Simulation summary

We ran r2SCAN on Sc₂SeTe₂ (space group R3̄m, rhombohedral) ((0001)-plane biaxial strain: +2.4%, cell clamped out of plane) and found that its computed bandgap energy is 0.70 eV. We ran TM on MoCu5 (space group P-62m) and found that its formation energy is 0.23 eV per atom. When intermetallic Pt₂NiAgCo₈ (space group P2/m, monoclinic) (-2% [010] uniaxial strain) is calculated with BEEF-vdW, the magnetization M is 1.25 μB per atom. We ran PBEsol on intermetallic La₉Co₂NiBi₃ (space group P3̄m1, trigonal) (+2.4% [11̄00] uniaxial strain) and found that its ΔE vs. the undeformed cell is 2.758 meV atom⁻¹ and its uniaxial tensile stress (negative in compression) is 1.156 GPa. We ran r2SCAN on BaCa₂Zn₂CdIn (space group R3m, rhombohedral) and found that its formation energy is -0.33 eV per atom. We ran r2SCAN on MAX-phase Ta₂GaC (-1% biaxial strain parallel to (0001)) and found that its computed bandgap energy is 0.00 eV. We ran SCAN+rVV10 on vanadium platinum silicide (VPt₄Si₅) (space group P3m1, trigonal) (+1.6% biaxial strain parallel to (0001)) and found that its mean atomic volume is 16.0 Å³ per atom. We ran r2SCAN+D3(BJ) on indium gallium sulfide (InGaS₃) (space group Cmc2₁, orthorhombic) (-2.4% biaxial strain parallel to (010)) and found that its first-shell S bond distance (max.) is 2.638 Å and its out-of-plane strain ε⊥ for the (010) orientation is 1.988 %. We ran HSE06 on RuP4 (space group C2221) (on the lattice of FeP4) and found that its electron band mass is 0.33 m_e. When Tl4MnSnF12 (space group R-3m) (-1% biaxial strain in the (0001) plane) is calculated with r2SCAN, the magnetization M is 0.17 μB per atom. We ran PBEsol on cadmium zinc mercury sulfide (CdZn₂HgS₄) (space group I4̄, tetragonal) and found that its mean atomic volume is 21.9 Å³ per atom. We ran PBEsol on intermetallic TaRh (space group Pnma, orthorhombic) (remark: without LO-TO splitting) and found that its top zone-centre optical mode is 232 cm-1. When RbKNaAgF₆ (space group F4̄3m, cubic) is calculated with PBEsol, the DOS near EF (about ±0.2 eV) is 0.899 states/eV per atom. We ran HSE06 on BaRu₂AsP (space group I4mm, tetragonal) and found that its incompressibility is 91 GPa. When cobalt titanium sulfide (CoTi₂S₄) (space group C2/m, monoclinic) (P = 2 GPa) is calculated with WC, the computed bandgap energy is 0.00 eV. When HfVSe₂Te₂ (space group P3̄m1, trigonal) is calculated with LDA, the spin polarisation near the Fermi level is 61.41 % and the highest spin magnetic moment among all atomic sites is 1.295 Bohr magnetons.